- (1 0 0) Ca2ZnO3 surface in Cmc21, no. 36, 11.2 Å thick film: LDA electron affinity 1.55 eV
- AuCu3 in I4/mmm, no. 139: r2SCAN+SOC density of states within about 0.4 eV of the Fermi level 0.288 states/eV per atom